DFT results

r2SCAN+rVV10 with HSE06 band edges gives Pmmn Cu3Sn(100) on P42/mnm TiO2(101) (remark: this method failed a lab check: a barrier's change between two metals on one substrate) an electron Schottky barrier of 0.500 eV and a hole Schottky barrier of 2.87 eV.

r2SCAN+rVV10 gives I4/mmm Ba3In2O6(001) on Fm-3m SrS(100) an ideal work of separation (W_sep) of 1.34 J m⁻², a shortest interatomic distance across the interface of 2.50 Å and an interface dipole Δ of -1.50 eV.